First-principles data

orthorhombic ordered Mg₀.₂₅Cd₀.₅Zn₀.₂₅O (Amm2) by DFT-PBEsol -> direction-averaged hole mass mh (harmonic mean) 0.254 m_0
GeSi2O6 (C2), -0.8% uniaxial strain along [001] by PW91 -> direction-averaged hole mass mh (harmonic mean) 3.342 m_0, strain energy 0.243 meV atom⁻¹, uniaxial stress (tension positive) -0.769 GPa